Simulation summary

Crystal & Case & Functional & ¹³C Fermi contact term a [MHz] & b(¹³C) (where A∥ = a + 2b) [MHz] & net unpaired spin inside the atomic Voronoi polyhedron [electrons] \\
\hline
4H-SiC & substitutional Ru impurity at the Si site, 4H polytype, charge -1, spin 1/2, on the hexagonal site of Si, about Cs symmetry, nucleus: C with 3 Si at 1.83 Å and 1 Ru at 2.07 Å, 2.07 Å from the atom with the most spin & PBEsol on HSE06 geometries & 14.4 & 6.51 & 0.079 \\